At the GGA-PBE level, tetragonal Ce2 In8 Pd1 (P4/mmm) shows a bulk modulus K of 58 GPa. According to r2SCAN meta-GGA, tetragonal O2 Te1 U2 (I4/mmm) has an elastic shear modulus of 47 GPa and a Young's modulus E of 116 GPa.